DFT results

Formula	Symmetry	System	Functional	Minimum optical phonon frequency ω$_{min}$ at the Γ point (imaginary modes negative) [1/cm]
rhombohedral GaAl$_3$O$_6$ (gallium aluminum oxide)	R3	+1.5% biaxial strain in the (0001) plane	MACE-MPA-0 (machine-learned potential)	203.3
trigonal SnSi$_2$C$_3$	P3m1	-	PW91	134.5
AlBNAs	P-6m2	-	LDA	-67.38
monoclinic WMoO$_6$ (tungsten molybdenum oxide)	P2$_1$	+1.6% biaxial strain in the (001) plane	PET-MAD-S 1.6 (machine-learned potential)	69.03
cubic Cr$_6$GaAl intermetallic	Pm-3	-	MACE-MPA-0 (machine-learned potential)	147.9
BiVO4	Cmmm	-	PET-OMAD-S (machine-learned potential)	-376.9
TiCoAl2	Fm-3m	-	PBE	137.0
tetragonal CaMgSn$_2$ intermetallic	P4/mmm	-	PET-OMat-S (machine-learned potential)	32.97